DFT-r2SCAN predicts that ZnBe3Te4 (I-43m) has a shear elastic modulus of 37 GPa and a Young's modulus (Y) of 91 GPa.
r²SCAN+D4 gives Ag5Pt2H4 (Cmmm) a shear elastic modulus of 13 GPa and a Young's modulus (Y) of 36 GPa.
DFT-r2SCAN gives Mo3NaO8 (Amm2) a shear elastic modulus of 90 GPa and a Young's modulus (Y) of 235 GPa.
r²SCAN+rVV10 predicts that In3As2P (Imm2) has a shear elastic modulus of 30 GPa and a Young's modulus (Y) of 78 GPa.
DFT-r2SCAN gives Ru2ZnB2 (Cmmm) a shear elastic modulus of 100 GPa and a Young's modulus (Y) of 260 GPa.
r²SCAN+rVV10 predicts that MgAl14O30N2H6 (P-1) has a shear elastic modulus of 59 GPa and a Young's modulus (Y) of 149 GPa.
r²SCAN+rVV10 gives Si2TeSe3 (C2) a shear elastic modulus of 16 GPa and a Young's modulus (Y) of 40 GPa.
DFT-r2SCAN predicts that SrB4S7 (Pmn2_1) has a shear elastic modulus of 54 GPa and a Young's modulus (Y) of 130 GPa.
r²SCAN+rVV10 gives Ge2SeS (Pmc2_1) a shear elastic modulus of 22 GPa and a Young's modulus (Y) of 53 GPa.
r²SCAN+rVV10 predicts that Ba3PbS4 (Pm-3m) has a shear elastic modulus of 26 GPa and a Young's modulus (Y) of 67 GPa.
DFT-r2SCAN gives BiLa3O7 (Cmcm) a shear elastic modulus of 62.1 GPa and a Young's modulus (Y) of 159 GPa.
DFT-r2SCAN gives NaSrVSiO6 (F-43m) a shear elastic modulus of 139 GPa and a Young's modulus (Y) of 343 GPa.
DFT-r2SCAN gives Sn2Ru (Cmce) a shear elastic modulus of 49 GPa and a Young's modulus (Y) of 128 GPa.
DFT-r2SCAN gives Nb10Ta5Ba2O32 (R3) a shear elastic modulus of 62 GPa and a Young's modulus (Y) of 163 GPa.
r²SCAN+rVV10 gives Ba4PbBi5 (C2/m) a shear elastic modulus of 18 GPa and a Young's modulus (Y) of 46 GPa.
r²SCAN+U predicts that TiPtBa2O6 (Fm-3m) has a shear elastic modulus of 99 GPa and a Young's modulus (Y) of 251 GPa.